compound & symmetry & functional & result \\
\hline
Al$_2$Ge$_2$O$_7$ & C2/m & r2SCAN meta-GGA & band gap pressure coefficient 43.8 meV/GPa; calculated band-gap deformation potential dE_g/d ln V -8.08 eV; calculated direct band gap deformation potential ∂E$_g$,dir/∂ln V -8.06 eV; bulk modulus 185 GPa \\
ZnTiTeO$_6$ & P$\bar{3}$1c & r2SCAN meta-GGA & band gap pressure coefficient 5.4 meV/GPa; calculated band-gap deformation potential dE_g/d ln V -0.74 eV; bulk modulus 136 GPa \\
SrLaAgTeS$_2$ & Cmcm & r2SCAN+rVV10 & band gap pressure coefficient 31.1 meV/GPa; calculated band-gap deformation potential dE_g/d ln V -1.15 eV; calculated direct band gap deformation potential ∂E$_g$,dir/∂ln V -1.18 eV; bulk modulus 36.9 GPa \\
SrCr10O15 & Cmce & r2SCAN+U & band gap pressure coefficient -4.9 meV/GPa; calculated band-gap deformation potential dE_g/d ln V 0.85 eV; calculated direct band gap deformation potential ∂E$_g$,dir/∂ln V 0.85 eV; logarithmic derivative of the magnetic moment with respect to volume 0.27; bulk modulus 173 GPa \\
PbCoOsO$_6$ & P312 & r2SCAN+U & band gap pressure coefficient -82.5 meV/GPa; calculated band-gap deformation potential dE_g/d ln V 6.93 eV; logarithmic derivative of the magnetic moment with respect to volume -0.22; bulk modulus 84.0 GPa \\
Ba$_4$Ga$_2$Te$_2$S$_5$ & P4/mbm & r2SCAN+rVV10 & band gap pressure coefficient -2.3 meV/GPa; calculated band-gap deformation potential dE_g/d ln V 0.10 eV; calculated direct band gap deformation potential ∂E$_g$,dir/∂ln V 0.16 eV; bulk modulus 42.1 GPa \\
CaAg2SnS4 & I222 & r2SCAN meta-GGA & band gap pressure coefficient -195 meV/GPa; calculated band-gap deformation potential dE_g/d ln V 5.26 eV; calculated direct band gap deformation potential ∂E$_g$,dir/∂ln V 4.56 eV; bulk modulus 26.9 GPa \\
K$_2$CuP$_2$O$_7$ & P$\bar{4}$2$_1$m & r2SCAN meta-GGA & band gap pressure coefficient -3.1 meV/GPa; calculated band-gap deformation potential dE_g/d ln V 0.15 eV; calculated direct band gap deformation potential ∂E$_g$,dir/∂ln V 0.08 eV; logarithmic derivative of the magnetic moment with respect to volume 0.02; bulk modulus 47.6 GPa \\
CeMoBO$_6$ & P2$_1$/c & r2SCAN+U & band gap pressure coefficient -92.0 meV/GPa; calculated band-gap deformation potential dE_g/d ln V 8.09 eV; calculated direct band gap deformation potential ∂E$_g$,dir/∂ln V 8.04 eV; logarithmic derivative of the magnetic moment with respect to volume 0.03; bulk modulus 87.9 GPa \\
LiFeGeO$_4$ & Imma & r2SCAN+U & band gap pressure coefficient -7.2 meV/GPa; calculated band-gap deformation potential dE_g/d ln V 1.01 eV; calculated direct band gap deformation potential ∂E$_g$,dir/∂ln V 1.01 eV; logarithmic derivative of the magnetic moment with respect to volume 0.01; bulk modulus 141 GPa \\
Y$_2$ScSbO$_7$ & Imma & r2SCAN meta-GGA & band gap pressure coefficient 31.4 meV/GPa; calculated band-gap deformation potential dE_g/d ln V -5.64 eV; calculated direct band gap deformation potential ∂E$_g$,dir/∂ln V -5.51 eV; bulk modulus 179 GPa \\
MnCrNbO6 & P42nm & r2SCAN+U & band gap pressure coefficient 11.0 meV/GPa; calculated band-gap deformation potential dE_g/d ln V -2.54 eV; logarithmic derivative of the magnetic moment with respect to volume 0.44; bulk modulus 230 GPa \\